compound; space group; method; result
orthorhombic MnPtCu14; #38; r2SCAN meta-GGA; "nearest-neighbour spacing d(Cu–Cu) 2.51 Å; shortest Mn–Cu distance 2.56 Å; shortest Pt–Cu distance 2.56 Å"
tetragonal TiIrCuZn; #119; r2SCAN meta-GGA; absorptive part ε_2 of the interband dielectric function averaged from 800 to 2500 nm 37
orthorhombic La5IrGa2; #55; r2SCAN meta-GGA; ΔH_f -0.62 eV per atom
monoclinic In3UI2Cl6; #12; r2SCAN+U; "effective mass m_n* for electrons 13° away from [10−1] 0.29 m0; electron effective mass along b 0.80 m0; conduction-band effective mass at 33° from the normal to the (001) plane 12 m0"
orthorhombic NaLa4AuO8; #65; r2SCAN meta-GGA; calculated bandgap energy 2.46 eV
monoclinic Zn3Ga7; #12; r2SCAN meta-GGA; ΔH_f 0.12 eV per atom
monoclinic CsCu2Sc3Te6; #12; r2SCAN+rVV10; "electron density-of-states effective mass 1.4 m0; N_C (300 K) 4.4e+19 cm⁻³; splitting between the lowest and second-lowest conduction bands 0.44 eV; effective mass of a hole (m*_h) 0.27 m0; m*_DOS,h 0.36 m0; effective density of states in the valence band at 300 K 5.5e+18 cm⁻³"
monoclinic C18H16; #14; r2SCAN+rVV10; "number of electrons in occupied 2p states per C atom 3.1; normalized first moment of the occupied C 2p projected density of states about the VBM -5.68 eV; number of electrons in occupied 1s states per H atom 0.7; normalized first moment of the occupied H 1s projected density of states about the VBM -6.30 eV"
monoclinic Ga5Sn2; #12; r2SCAN meta-GGA; Fermi-level DOS including spin-orbit effects 0.37 per eV per atom
tetragonal VNi7Sb2As2; #139; r2SCAN+SOC; "m_orb(V) for M ∥ c 0.000 μB; orbital magnetic moment of vanadium with spins along the a axis 0.002 μB"
triclinic C18H18O2; #2; r2SCAN+rVV10; "mean Bader charge on carbon atoms 0.09 e; mean Bader charge on hydrogen atoms 0.05 e; mean Bader charge on oxygen atoms -1.20 e"
orthorhombic ScHfCr4; #22; r2SCAN+SOC; "m_orb(Cr) for M ∥ c -0.034 μB; m_orb(Cr) for M ∥ b -0.033 μB"
Sm3AgSiS7; P63; r2SCAN meta-GGA; "rigidity modulus 37.4 GPa; Young's modulus E 96.0 GPa; Poisson ratio (ν) 0.28; mass per unit volume 5.23 g/cm³; bulk modulus −V(∂P/∂V) 73.4 GPa; universal anisotropic index 0.04"
Sc4MgRu3; P4/mmm; r2SCAN meta-GGA; "number of electrons in occupied 3d states per Sc atom 1.9; DOS-weighted average of E − E_F over occupied Sc 3d states -1.85 eV; number of electrons in occupied 4d states per Ru atom 7.6; DOS-weighted average of E − E_F over occupied Ru 4d states -1.88 eV"
YPd4In; F-43m; r2SCAN meta-GGA; "ε″ (interband, 0.5 eV) 46; ε″ (interband, 0.75 eV) 79; ε″ (interband, 1 eV) 52; ε″ (interband, 1.25 eV) 37; ε″ (interband, 1.5 eV) 27; ε″ (interband, 2 eV) 21"
monoclinic CsLiBaBr4; #11; r2SCAN+SOC; "magnitude of the valence-band spin splitting 0.00 meV; linear spin-splitting coefficient for holes 0.00 eV Å; spin splitting of the conduction band 0.00 meV; spin-splitting parameter α of the conduction band 0.00 eV Å"
orthorhombic Rb2WF7; #31; r2SCAN+U; cell volume per atom 18.3 Å³/atom
triclinic C18H10F2N2O4; #2; r2SCAN+rVV10; "V_zz at the N nucleus -7.97 ×10²¹ V/m²; EFG asymmetry parameter η at the N site 0.27; magnitude of the N quadrupole coupling constant 3.94 MHz; highest N NQR frequency 3.22 MHz; V_zz at the F nucleus 28.3 ×10²¹ V/m²; EFG asymmetry parameter η at the F site 0.15"
monoclinic La2Ru2Sn2N; #12; r2SCAN meta-GGA; elastic constant C46 5.3 GPa
orthorhombic Cs2SnI3Cl; #71; r2SCAN+rVV10; "energy above the convex hull 31 meV per atom; E_coh 2.94 eV per atom; mass per unit volume 4.09 g/cm³; E_form (SOC) -1.395 eV per atom"
trigonal TaVMoO6; #163; r2SCAN+U; "PDOS(E_F) of tantalum 5d orbitals per eV per atom of Ta 0.006; PDOS(E_F) of vanadium 3d orbitals per eV per atom of V 0.15; PDOS(E_F) of molybdenum 4d orbitals per eV per atom of Mo 0.030; PDOS(E_F) of oxygen 2p orbitals per eV per atom of O 0.015"
orthorhombic RhVO4; #65; r2SCAN meta-GGA; "rhodium site moment -0.09 μB; vanadium site moment 0.39 μB"
tetragonal Sc4RuAg; #123; r2SCAN meta-GGA; cell volume per atom 20.5 Å³/atom
hexagonal Ba2Pd12Si7; #174; HSE06 hybrid DFT; calculated bandgap energy 0.00 eV